| crystal | space group | system | theory | remark | electron affinity [eV] | experiment |
|---|---|---|---|---|---|---|
| trigonal In2AlAs3(11-20) surface | P3m1 | 4.3 Å film | DFT-LDA | - | 3.92 | - |
| MgHgSeTe | R3m | (11-20) surface, 8.9 Å film | DFT (PBE) | - | 3.97 | - |
| monoclinic In3AlGaN2As3(010) surface | Cm | 7.8 Å film | DFT (PBE) | - | 4.28 | - |
| chalcopyrite zinc tin antimonide(110) surface | - | 8.9 Å film | r2SCAN+rVV10 | - | 4.54 | - |
| orthorhombic Sc3InAlN5(010) surface | Imm2 | 4.5 Å film | r2SCAN meta-GGA | - | 2.47 | - |
| monoclinic ordered Hf0.5Zr0.5O2(010) surface | P21/m | 3.6 Å film | HSE06@PBE | - | 1.71 | - |
| W2S3Se | Cm | sheet, 2 layers | DFT (PBE) | doubtful | 3.73 | - |
| WZ indium monophosphide(10-10) surface | - | 10.7 Å film | RPBE+D3 | - | 3.79 | InP (F-43m): electron affinity 4.4 eV (300 K) |